{"formula": "monoclinic HNaO", "case": "uniaxial strain ∥ [001]: +1.6%", "xc": "GW (G₀W₀@PBE)", "theoretical minimum direct energy gap [eV]": 5.613}
{"formula": "Ag2AuSn", "sg": "F-43m, cubic", "xc": "MACE-MPA-0 (machine-learned potential)", "formation enthalpy [eV/atom]": 0.0}